DFT results

Task: estimate the HSE06 hybrid DFT result for a complex of As incorporated on the Si sublattice and a vacant O site (As(Si)–Va(O)) in quartz (SiO2) (P3221) (total magnetic moment 0 μB for q = +1 and 1 μB for q = 0, metastable configuration at q = +1) (remark: such values missed their lab check).
Answer: emission width at 0 K (electron capture at charge +1) 0.58 eV and emission width at 0 K (hole capture at charge 0) 0.58 eV

Q: What does r2SCAN meta-GGA give for an In atom (bonded to 5 O; 3.60 Å from the defect) at interstitial H (charge -1; as H on metal; nearest metals Ga at 1.7 Å, Zn at 1.7 Å, Zn at 2.8 Å, Ga at 3.1 Å and Zn at 3.2 Å) in InGaZnO4 in the amorphous state (remark: not checked against measurements; a learned potential made the glass; usually not the lowest form at this charge; without the cell's charged background, about 0.2 eV higher per unit of positive charge; with the core hole its sign may differ)?
A: The initial-state In 1s binding-energy shift (relative to its element's mean in the defect-free film) is 0.35 eV and the initial-state In 1s binding-energy shift (relative to the same atom without the defect) is 0.01 eV.

Task: estimate the optB88-vdW//rev-vdW-DF2 result for the reaction CH3C(CH)CHC(CH2)CH2* + O* → CH3C(C)CHC(CH2)CH2* + OH* on Ru(10-15) (remark: not checked against measurements).
Answer: reaction energy (each species adsorbed separately) -0.13 eV

Q: What does transition-state theory on r2SCAN+rVV10 give for benzotriazole adsorbed on amorphous HfO2 with 6.7 OH/nm² (in-plane cell area 1.19 nm²) (remark: not checked against measurements; one patch of a glass that a learned potential made)?
A: The Arrhenius activation energy of molecular desorption (250 °C) is 1.49 eV, the log10 of the prefactor of molecular desorption in s⁻¹ (250 °C) is 18.5, the log10 of the rate constant of molecular desorption in s⁻¹ (150 °C) is 0.7, the log10 of the rate constant of molecular desorption in s⁻¹ (250 °C) is 4.1, the log10 of the rate constant of molecular desorption in s⁻¹ (350 °C) is 6.4 and the log10 of the rate constant of molecular desorption in s⁻¹ (450 °C) is 8.1.